{"compound": "orthorhombic CFN", "space_group": "Pmmn, orthorhombic", "system": "pressure: 1.5 GPa", "method": "PBEsol+D3(BJ)", "electron effective mass [m_0]": 0.69}
{"compound": "tetragonal MnMgSe₂", "space_group": "P4̄m2, tetragonal", "system": "+2% (001) biaxial strain, out-of-plane dimension fixed", "method": "TASK", "remark": "doubtful", "electron effective mass [m_0]": 0.21}
{"compound": "orthorhombic NaHCl₂", "space_group": "Pnnm, orthorhombic", "system": "+4.5% axial strain along [010] at fixed cross-section", "method": "LDA", "electron effective mass [m_0]": 0.42}
{"compound": "monoclinic C₄H₇N₃Te₂", "space_group": "P2₁/c, monoclinic", "method": "rVV10", "remark": "doubtful: the gap is so narrow that the bands may be inverted", "electron effective mass [m_0]": 0.21}
{"compound": "C7BrF4N", "space_group": "Pna21", "system": "at 3 GPa", "method": "r²SCAN+D3(BJ)+SOC", "electron effective mass [m_0]": 2.81}
{"compound": "tetragonal MgSrPF", "space_group": "P4/nmm, tetragonal", "method": "LDA (VWN)", "electron effective mass [m_0]": 0.45}
{"compound": "dolomite-type MgCdC2O6", "space_group": "R-3", "system": "-3% uniaxial strain along [11-20]", "method": "r²SCAN", "remark": "doubtful", "electron effective mass [m_0]": 0.95}
{"compound": "triclinic CH₇Ga₃O", "space_group": "P1̄, triclinic", "system": "-3.6% (010) biaxial strain, out-of-plane dimension fixed", "method": "r²SCAN+D3(BJ)", "remark": "doubtful", "electron effective mass [m_0]": 1.14}